DFT results

## interstitial O near the interface of SiO2 on the polar faces of Al0.25Ga0.75N, 0.4 Å into the amorphous SiO2 from interface 2, the N face, (000-1), of Al0.25Ga0.75N against SiO2, bonded to 1 N + 1 Si at charge +1, bonded to 1 Al + 1 Ga + 1 Si at charge -2
DFT-r2SCAN results
remark: one site in one model; a metastable level in HSE06; not converged with the cell's size; the same calculation in HSE06 missed its lab check
thermodynamic charge transition level ε(-1/-2) referenced to the Al0.25Ga0.75N valence band maximum: 2.18 eV